Simulation summary

When a Zn atom (bonded to 5 O; to 4 O without the defect; 2.56 Å from the defect) at interstitial H (charge -1; as a hydroxyl; nearest metals Zn at 2.6 Å, Zn at 2.6 Å, In at 2.6 Å, In at 2.6 Å and Ga at 2.7 Å) in amorphous In-Ga-Zn oxide (In:Ga:Zn = 5:1:3) is calculated with LAK on r2SCAN geometries (remark: such values missed their lab check; a learned potential made the glass; metals trap two of the electrons, and in HSE06 such forms are almost never as stable as charge +1; includes a lasting rearrangement of the glass), the zinc-67 quadrupolar coupling C_Q is 12.0 MHz.

We ran HSE06 on r2SCAN geometries on a Zn atom (bonded to 5 O; to 4 O without the defect; 2.54 Å from the defect) at an O vacancy holding two H (charge +2; as one H on metal and a hydroxyl; the missing O was bonded to 3 In and 1 Zn; nearest metals Zn at 1.7 Å, In at 2.0 Å, In at 2.6 Å, In at 3.0 Å and In at 3.6 Å) in amorphous indium-zinc oxide (1:3 In:Zn) (remark: such values missed their lab check; a learned potential made the glass) and found that its zinc-67 quadrupolar coupling C_Q is -30.8 MHz.

When a Zn atom (bonded to 5 O; 3.45 Å from the defect) at interstitial H (charge -1; as H on metal; nearest metals Ga at 1.5 Å, Ga at 2.6 Å, Ga at 2.8 Å, Ga at 3.4 Å and Zn at 3.4 Å) in amorphous oxide with a metal composition of In:Ga:Zn = 1:2:1 is calculated with r2SCAN meta-GGA (remark: such values missed their lab check; a learned potential made the glass; usually not the lowest form at this charge; includes a lasting rearrangement of the glass), the zinc-67 quadrupolar coupling C_Q is 24.5 MHz and the ηQ is 0.49.

When a Zn atom (bonded to 4 O at 1.93 to 2.11 Å) in amorphous gallium-zinc oxide (2:1 Ga:Zn) (melt-quench model no. 3, without defects) is calculated with r2SCAN meta-GGA (remark: such values missed their lab check; a learned potential made the glass), the zinc-67 quadrupolar coupling C_Q is 49.4 MHz and the ηQ is 0.33.

When a Zn atom (bonded to 4 O; 3.99 Å from the defect) at interstitial H (charge -1; as H on metal; nearest metals Zn at 1.6 Å, Zn at 1.9 Å, In at 2.0 Å, Zn at 2.2 Å and In at 3.4 Å) in amorphous oxide with a metal composition of In:Ga:Zn = 5:1:6 is calculated with r2SCAN meta-GGA (remark: such values missed their lab check; a learned potential made the glass; usually not the lowest form at this charge), the zinc-67 quadrupolar coupling C_Q is -20.5 MHz and the ηQ is 0.86.

We ran LAK on r2SCAN geometries on a Zn atom (bonded to 4 O; 3.55 Å from the defect) at an O vacancy with one H 2.6 Å away (charge -1; as H on metal; the missing O was bonded to 2 In and 2 Zn; the metals nearest to the vacant site are In at 1.6 Å, In at 2.0 Å, Zn at 2.2 Å, Zn at 2.3 Å and Ga at 3.4 Å) in underdense amorphous InGaZnO4 of density 5.24 g/cm³ (remark: such values missed their lab check; a learned potential made the glass; metals trap two of the electrons, and in HSE06 such forms are almost never as stable as charge +1) and found that its zinc-67 quadrupolar coupling C_Q is -37.8 MHz.

We ran LAK on r2SCAN geometries on a Zn atom (bonded to 5 O; 3.90 Å from the defect) at an O vacancy holding two H (charge 0; as two H on metals; the missing O was bonded to 3 In and 1 Zn; nearest metals In at 2.0 Å, Zn at 2.3 Å, In at 2.5 Å, In at 2.5 Å and Zn at 2.6 Å) in amorphous In-Ga-Zn oxide (In:Ga:Zn = 2:1:3) (remark: such values missed their lab check; a learned potential made the glass) and found that its zinc-67 quadrupolar coupling C_Q is -7.1 MHz.

We ran LAK on r2SCAN geometries on a Zn atom (neighbours O at 1.95, 2.09, 2.14 and 2.46 Å; H at 1.67 Å; nearest metal Zn at 2.88 Å; 1.67 Å from the defect) at an O vacancy holding one H (charge +1; as H on metal; the missing O was bonded to 1 Ga and 2 Zn; nearest metals Zn at 1.7 Å, Zn at 2.0 Å, Ga at 2.9 Å, Ga at 3.0 Å and Ga at 3.4 Å) in amorphous gallium-zinc oxide (1:1 Ga:Zn) (remark: such values missed their lab check; a learned potential made the glass) and found that its zinc-67 quadrupolar coupling C_Q is 16.0 MHz and its ηQ is 0.80.

When a Zn atom (bonded to 4 O; to 3 O without the defect; 3.87 Å from the defect) at an O vacancy with one H 3.8 Å away (charge -1; as H on metal; the missing O was bonded to 1 In, 1 Ga and 2 Zn; the metals nearest to the vacant site are Zn at 1.6 Å, In at 1.6 Å, Zn at 2.1 Å, Zn at 2.4 Å and Ga at 2.9 Å) in amorphous oxide with a metal composition of In:Ga:Zn = 1:1:4 is calculated with HSE06 on r2SCAN geometries (remark: such values missed their lab check; a learned potential made the glass; it may ionize in a larger cell; metals trap two of the electrons, and in HSE06 such forms are almost never as stable as charge +1), the zinc-67 quadrupolar coupling C_Q is 31.7 MHz.

When a Zn atom (bonded to 4 O; 3.79 Å from the defect) at an O vacancy (charge 0; the missing O was bonded to 1 Ga and 2 Zn; nearest metals Zn at 1.6 Å, Zn at 1.6 Å, Ga at 1.6 Å, Zn at 3.2 Å and Zn at 3.4 Å) in amorphous gallium-zinc oxide (1:5 Ga:Zn) is calculated with HSE06 on r2SCAN geometries (remark: such values missed their lab check; a learned potential made the glass), the zinc-67 quadrupolar coupling C_Q is -16.6 MHz.

We ran r2SCAN meta-GGA on a Zn atom (bonded to 4 O at 1.94 to 2.03 Å) in amorphous In-Zn oxide (In:Zn = 1:1) (defect-free, quenched sample 6) (remark: such values missed their lab check; a learned potential made the glass) and found that its zinc-67 quadrupolar coupling C_Q is 13.4 MHz and its ηQ is 0.24.

When a Zn atom (bonded to 4 O; to 3 O without the defect; 3.68 Å from the defect) at an O vacancy holding two H (charge 0; as two H on metals; the missing O was bonded to 3 In and 1 Zn; nearest metals In at 2.1 Å, In at 2.1 Å, Zn at 2.3 Å, In at 2.5 Å and Zn at 2.9 Å) in amorphous oxide with a metal composition of In:Ga:Zn = 3:1:1 is calculated with HSE06 on r2SCAN geometries (remark: such values missed their lab check; a learned potential made the glass), the zinc-67 quadrupolar coupling C_Q is 39.1 MHz.